Simulation summary

When amorphous Ge0.37Se0.13S0.5 is calculated with r2SCAN+rVV10 (remark: a learned potential made the glass), the mass per unit volume is 3.29 g/cc.
We ran r2SCAN+rVV10 on amorphous In0.12Ge0.23Se0.65 (remark: a learned potential made the glass) and found that its mass per unit volume is 4.55 g/cc.
We ran r2SCAN+rVV10 on amorphous Ge0.5Sb0.05Te0.18Se0.27 (remark: a learned potential made the glass) and found that its density (d) is 5.144 g/cc, its elastic modulus is 30.899 GPa, its average coordination number is 3.060, its avg. bond length is 2.574 Å and its formation energy per atom is -0.021 eV/atom.
We ran r2SCAN meta-GGA on amorphous Ca-Al-Ga (30 at.% Al and 10 at.% Ga, balance Ca) (remark: a learned potential made the glass) and found that its mass per unit volume is 2.14 g/cc.
When amorphous Bi0.6Ba0.4O1.3 is calculated with r2SCAN+rVV10 (remark: a learned potential made the glass), the density (d) is 6.774 g/cc, the elastic modulus is 31.198 GPa, the average cation coordination number is 5.012, the avg. bond length is 2.453 Å and the formation energy per atom is -1.875 eV/atom.
We ran a learned potential on amorphous As0.1Sb0.09Se0.81 and found that its mass per unit volume is 4.419 g/cc and its number of atoms per unit volume is 32.287 atoms/nm³.
We ran a learned potential on amorphous Si69Sr18Y13 oxynitride with 5% N and found that its mass per unit volume is 3.129 g/cc, its number of atoms per unit volume is 69.124 atoms/nm³ and its average cation coordination number is 4.832.
When amorphous silicon aluminum hafnium oxynitride (Al/(Si+Al+Hf) = 0.35, Hf/(Si+Al+Hf) = 0.29, N/(N+O) = 0.2) is calculated with r2SCAN+rVV10 (remark: a learned potential made the glass), the mass per unit volume is 4.98 g/cc.
We ran r2SCAN+rVV10 on amorphous In0.84Si0.16O1.58 (remark: a learned potential made the glass) and found that its density (d) is 6.228 g/cc, its elastic modulus is 103.665 GPa, its average cation coordination number is 5.338, its avg. bond length is 2.098 Å and its formation energy per atom is -1.992 eV/atom.
When amorphous HfZrOx (Hf:Zr = 67:33) is calculated with r2SCAN+rVV10 (remark: a learned potential made the glass), the density (d) is 8.119 g/cc, the elastic modulus is 146.669 GPa, the average cation coordination number is 6.420, the avg. bond length is 2.112 Å and the formation energy per atom is -3.702 eV/atom.
We ran r2SCAN+rVV10 on amorphous Ge0.19Sb0.49Te0.32 (remark: a learned potential made the glass) and found that its mass per unit volume is 5.94 g/cc.
We ran r2SCAN+rVV10 on amorphous Ge0.35Sb0.14Se0.51 (remark: a learned potential made the glass) and found that its density (d) is 4.874 g/cc, its elastic modulus is 25.406 GPa, its average coordination number is 2.897, its avg. bond length is 2.524 Å and its formation energy per atom is -0.124 eV/atom.
When amorphous Si0.25Te0.15Se0.6 is calculated with r2SCAN+rVV10 (remark: a learned potential made the glass), the mass per unit volume is 3.83 g/cc.
When amorphous As0.26Te0.28Se0.46 is calculated with r2SCAN+rVV10 (remark: a learned potential made the glass), the density (d) is 4.862 g/cc, the elastic modulus is 16.114 GPa, the average coordination number is 2.330, the avg. bond length is 2.529 Å and the formation energy per atom is 0.028 eV/atom.
When amorphous Al54B26Si20 oxide is calculated with r2SCAN+rVV10 (remark: a learned potential made the glass), the mass per unit volume is 2.59 g/cc.
We ran r2SCAN+rVV10 on amorphous Si0.63Sr0.2Mg0.17O1.63 (remark: a learned potential made the glass) and found that its density (d) is 2.955 g/cc, its elastic modulus is 68.295 GPa, its average cation coordination number is 4.638, its avg. bond length is 1.976 Å and its formation energy per atom is -3.059 eV/atom.